Simulation summary

r²SCAN+rVV10 gives the reaction Mo(cht)(CO)3 → C10H7MoO3* + H* (by C-H scission; Mo(cht)(CO)3 = tricarbonyl(cycloheptatriene)molybdenum) at a full inhibitor layer of bis(dimethylamino)dimethylsilane (bound by SiMe2(NMe2)2 → SiC4H12N* + C2H6N*; 1.3 per nm²), less one molecule per cell, on bare W(110) (1.48 nm² cell) an interatomic distance between the reacting carbon and hydrogen atoms at the transition state of 1.63 Å, an interatomic distance between the reacting hydrogen and tungsten atoms at the transition state of 1.79 Å and an interatomic distance between the reacting carbon and tungsten atoms at the transition state of 2.21 Å.
r²SCAN+rVV10 predicts that the reaction Ru(tmm)(CO)3 → C7H5O3Ru* + H* (by C-H scission; Ru(tmm)(CO)3 = tricarbonyl(trimethylenemethane)ruthenium) at a full inhibitor layer of pyridine (bound by pyridine → C5H4N* + ½ H2; 4.6 per nm²), less one molecule per cell, on clean Mo(110) (1.54 nm² supercell) (remark: the inhibitors move aside, over an unknown barrier) has an interatomic distance between the reacting carbon and hydrogen atoms at the transition state of 1.54 Å, an interatomic distance between the reacting hydrogen and molybdenum atoms at the transition state of 1.81 Å and an interatomic distance between the reacting carbon and molybdenum atoms at the transition state of 2.30 Å.
r²SCAN+rVV10 predicts that the reaction Mo(PhEt)2 → C16H19Mo* + H* (by C-H scission, on the surface's metal atoms; Mo(PhEt)2 = bis(ethylbenzene)molybdenum) at a full inhibitor layer of aniline (bound by aniline → C6H6N* + ½ H2; 4.5 per nm²), less one molecule per cell, on TiN(100) (clean surface) (1.78 nm² supercell) (remark: other bonds change too) has an interatomic distance between the reacting carbon and hydrogen atoms at the transition state of 1.53 Å, an interatomic distance between the reacting hydrogen and titanium atoms at the transition state of 2.58 Å and an interatomic distance between the reacting carbon and titanium atoms at the transition state of 2.53 Å.
r²SCAN+rVV10 predicts that the reaction Hf(OiPr)4 → C12H27HfO4* + H* (by C-H scission; Hf(OiPr)4 = tetraisopropoxohafnium) at a full inhibitor layer of aniline (bound by aniline → C6H6N* + ½ H2; 5.4 per nm²) on clean Cu(111) (1.48 nm² supercell) (remark: a surface atom is drawn up, over an unknown barrier; an unconfirmed saddle; the inhibitors move aside, over an unknown barrier) has an interatomic distance between the reacting carbon and hydrogen atoms at the transition state of 2.09 Å, an interatomic distance between the reacting hydrogen and copper atoms at the transition state of 1.64 Å and an interatomic distance between the reacting carbon and copper atoms at the transition state of 9.19 Å.
r²SCAN+rVV10 gives the reaction Ru(EtCp)2 → C14H17Ru* + H* (by C-H scission; Ru(EtCp)2 = bis(ethylcyclopentadienyl)ruthenium) at a full inhibitor layer of pyridine (bound by pyridine → pyridine*; 2.5 per nm²), less one molecule per cell, on clean Ru(0001) (1.57 nm² supercell) an interatomic distance between the reacting carbon and hydrogen atoms at the transition state of 1.48 Å, an interatomic distance between the reacting hydrogen and ruthenium atoms at the transition state of 1.66 Å and an interatomic distance between the reacting carbon and ruthenium atoms at the transition state of 2.22 Å.